With MS1, we obtain for Ge substituting for Nb in KNaLaNbO5 (P4/nmm) (1 in 4) (remark: doubtful: it includes the strain energy of another functional's geometry) a substitution energy E_sub of 5.96 eV.
Calculations on a Zr atom occupying a Tl lattice site in lead thallium osmium oxide PbTl2OsO6 (R-3) (1 of 6 replaced) with DFT-PBEsol yield a c-axis length of 14.38 angstrom and an avg. dopant–NN distance (6 neighbors) of 2.125 angstrom.
Calculations on Zn substituting for Fe in L12 Ni3Fe (Pm-3m) (1 in 8) with DFT (r2SCAN) yield a substitution energy E_sub of -0.11 eV.
With hybrid DFT (HSE06), we obtain for Ge3S2I2 (C2/m) (remark: doubtful: it includes the strain energy of another functional's geometry) a ΔEf of -0.25 eV/atom.
Calculations on a (110)-oriented surface of CuInSn intermetallic (F-43m) (thickness t = 13.4 Å) with hybrid DFT (HSE06) yield an electron work function of 4.26 eV.
With DFT-PBEsol, we obtain for a (100)-oriented surface of titanium tantalum nitride Ti4TaN4 (I4/m) (thickness t = 6.6 Å) an electron work function of 3.05 eV.
Calculations on a (0001)-oriented surface of V4Mo3 intermetallic (R-3m) (thickness t = 12.4 Å) with DFT (LDA) yield a density of states within about 0.2 eV of the Fermi energy of 0.965 states/eV per atom.
With HSEsol, we obtain for a (100)-oriented surface of PbBrI (Pnma) (thickness t = 8.7 Å) (remark: doubtful: it includes the strain energy of another functional's geometry) a surface energy γ of 0.10 J m⁻².
With DD-RSH-CAM, we obtain for the sodium silver chloride NaAgCl6 (P-1) a theoretical largest energy gap near the Fermi level of 2.413 eV and a theoretical HOMO-LUMO gap of 1.797 eV.
With hybrid DFT (HSE06), we obtain for a (101)-oriented surface of anti-rutile dititanium nitride (thickness t = 5.1 Å) a theoretical energy gap of 0.00 eV.
With DFT (r2SCAN), we obtain for the cerium iridium antimonide CeIrSb (Pnma) a V/N of 22.0 Å3/atom.
With DFT (r2SCAN), we obtain for Zr2Pd3NiAl2 intermetallic (P3m1) a density of states within about 0.2 eV of the Fermi energy of 0.600 states/eV per atom.